Calculated properties

## Gd3Si2O8Br (Ima2)
PBE+U results
enthalpy of formation: -3.55 eV atom⁻¹

## Sr6SiGeO2 (Pmma), ordered Pmma structure with 33% unlike-atom pairs
PBE results
enthalpy of formation: -1.37 eV atom⁻¹